Computed values

[r2SCAN meta-GGA] Y2Fe2Ni15 (R-3m, no. 166): G-modulus = 87 GPa, Young's modulus = 223 GPa
[r2SCAN meta-GGA] W7Mo24Fe (Fm-3m, no. 225): G-modulus = 129 GPa, Young's modulus = 336 GPa
[r2SCAN meta-GGA] Ca3PbSe4 (Pmmm, no. 47): G-modulus = 33 GPa, Young's modulus = 82 GPa
[r2SCAN meta-GGA] Rh2VSn (I4/mmm, no. 139): G-modulus = 82 GPa, Young's modulus = 215 GPa
[r2SCAN meta-GGA] Rb7O3F (Cmcm, no. 63): G-modulus = 9 GPa, Young's modulus = 24 GPa
[r²SCAN+U] TiV2O4 (P-1, no. 2): G-modulus = 91 GPa, Young's modulus = 231 GPa
[r²SCAN+rVV10] CaScSb (P4/nmm): G-modulus = 36 GPa, Young's modulus = 88 GPa
[r²SCAN+rVV10] MgCr2S4 (Fd-3m): G-modulus = 35 GPa, Young's modulus = 93 GPa